Formula; Space group; Case; Method; Remark; Result
orthorhombic CrGeOS; Amm2; -; r2SCAN+rVV10; -; "exfoliation energy 32.0 meV/Å²; exfoliation energy 68 meV/atom; layer states at Fermi level 0.25 per eV per atom; layer step in vacuum level 1.77 eV; layer thickness between outermost nuclei 4.36 Å"
monoclinic CaGe₄O₉; C2; antisite Ca on the Ge sublattice, site 4c at 0.22 0.29 0.32; r2SCAN with HSE06 band edges; further charges may be stable; "unpaired electrons (charge +2) 2; unpaired electrons (charge +1) 1; unpaired electrons (charge -1) 1; unpaired electrons (charge -2) 0.00"
tetragonal La₂SrS₂F₄; I4/mmm; Zr substitutional on La; r2SCAN with HSE06 band edges; further charges may be stable; "transition level above valence band (+1/0) 2.15 eV; transition level below conduction band (+1/0) 0.59 eV"
rhombohedral cobalt germanide (Co₃Ge₂); R3̄m; neutral Co vacancy, Co-rich; r2SCAN; -; formation energy 0.9 eV
BiCuPdSe3; P212121; Pd vacancy; r2SCAN with HSE06 band edges; -; "zero phonon line (hole capture at charge +1) 0.62 eV; relaxation energy (hole capture at charge +1) 0.11 eV; mean phonon energy (hole capture at charge +1) 12 meV; lower bound on the Huang Rhys factor (hole capture at charge +1) 9.2; classical barrier to nonradiative capture (hole capture at charge +1) 0.61 eV; emission peak if radiative (hole capture at charge +1) 0.51 eV"
rhombohedral potassium thallium oxide (KTlO₂); R3̄m; Tl vacancy; HSE06; -; "transition level above valence band (+2/+1) 0.95 eV; transition level below conduction band (+2/+1) 1.13 eV"
triclinic hafnium zirconium oxide (HfZr₃O₈); P1; O interstitial; HSE06; -; "transition level above valence band (+2/0) 0.95 eV; transition level below conduction band (+2/0) 4.61 eV; transition level above valence band (0/-2) 2.31 eV; transition level below conduction band (0/-2) 3.25 eV"
C40 VSi₂; P6₄22; Si interstitial migration, path: the easiest; r2SCAN on a learned potential's paths; -; migration barrier 0.82 eV